PBEsol run on triclinic CoNiCd₂Sb₈ (space group P1̄, triclinic) (remark: doubtful: it includes the strain energy of another functional's geometry) finished: mixing enthalpy with respect to P21/c NiCdSb₄ and P21/c CoCdSb₄ = 0.117 meV atom⁻¹
LDA run on monoclinic SiGe₅N₈ (space group Pm, monoclinic), neutral N vacancy (V(N)) (site 4 of 8), vs. pure elements, 28 atoms/cell finished: defect formation enthalpy ΔH_f = 2.87 eV
PBEsol run on orthorhombic Ti₂HgSn(110) surface (space group Pmmm, orthorhombic), t_film = 9.7 Å finished: average DOS within approximately ±0.2 eV of the Fermi level = 1.028 states/eV per atom
LDA run on 3R-molybdenum disulphide, nanosheet, 3 ML finished: energy of cleavage = 0.38 J/m2
PBE+D3(BJ) run on monoclinic NaLiNb₂Br₁₂ (space group Pc, monoclinic), nanosheet, 2 ML finished: calculated energy gap = 1.39 eV
r2SCAN run on orthorhombic WRuO₄(100) surface (space group Cmmm, orthorhombic), t_film = 6.8 Å finished: workfunction = 5.82 eV
PET-OMAD-S+D3(BJ) (machine-learned potential) run on monoclinic WMoSe₄ (space group C2/m, monoclinic), nanosheet, layer number N = 1 finished: E_f = -0.47 eV atom⁻¹
PBE run on orthorhombic Rb₂S₃ (rubidium trisulfide) (space group Cmc2₁, orthorhombic), (100) slab, t_film = 7.6 Å finished: EA = 2.71 eV
PBE run on tetragonal TlI (thallium(I) iodide) (space group I4/mmm, tetragonal), at a (001) biaxial strain of +1% finished: a-axis lattice constant = 5.089 Å, lattice parameter c = 7.107 Å
PBEsol run on orthorhombic Ni₆CuIn₃Au₂ (space group Pmm2, orthorhombic) finished: mean separation ⟨d⟩ between gold and its 6 closest neighbors = 2.521 Å
HSE06@PBE run on orthorhombic Ge₂Si (space group Imma, orthorhombic) finished: calculated lowest direct bandgap = 0.977 eV
PBE run on monoclinic SbSn₂ (space group P2, monoclinic) finished: average DOS within approximately ±0.4 eV of the Fermi level = 0.511 states/eV per atom
LDA run on 2H-vanadium ditelluride (space group P6₃/mmc, hexagonal), nanosheet, 4 ML finished: net magnetic moment μ = 0.28 μB/atom
PBE+D3(BJ) run on NiBrI (space group R3m), neutral H interstitial, 24-atom cell, from the pure elements finished: defect formation enthalpy ΔH_f = 0.59 eV
PBE run on cubic barium zirconate finished: a-axis lattice constant = 4.228 Å, mass density = 6.075 g/cm³, avg. NN distance r_NN = 2.289 Å, mean separation ⟨d⟩ between zirconium and its 6 closest neighbors = 2.114 Å [lab value: a = 4.192 Å (cubic perovskite), density 6.26 g/cm³ (cubic, theoretical density)]
PBE run on rhombohedral Ga₂PAs(112̄0) surface (space group R3m, rhombohedral), t_film = 7.8 Å finished: EA = 3.92 eV